Calculated properties

At the PBEsol level, InGaAlP3 (Cm) (+0.5% uniaxial strain along [010]) shows a m_e* of 0.36 m_0. According to PBE+D3(BJ), Bi2Se3 (Pnma) has a calculated bandgap energy of 0.88 eV. Experimentally, Bi2Se3 (tetradymite type, R-3m) has a band gap of 0.28 eV. At the CHGNet 0.3.0+D3(BJ) (machine-learned potential) level, SnHf3O8 (P3m1) (+1.5% biaxial strain in the (0001) plane, other dimensions held) shows a strain energy per atom of 6.682 meV per atom and a half-trace of the in-plane stress tensor (compression negative) of 2.277 GPa. According to PBEsol, Fe4P (Pm-3m) has a formation enthalpy of 0.46 eV per atom. According to r²SCAN, Ba2SrHf3O9 (Cmmm) (at 5 GPa) has an average volume per atom of 13.9 Å^3/atom. At the PBE level, Li2TaNbO6 (R3) shows an average volume per atom of 10.8 Å^3/atom. At the PET-MAD-S 1.6 (machine-learned potential) level, Li4ZrCO6 (C2) (at 16 GPa) shows an average volume per atom of 8.9 Å^3/atom. At the MACE-MPA-0 (machine-learned potential) level, BaYAu2O5 (P4/mmm) shows a formation enthalpy of -1.61 eV per atom.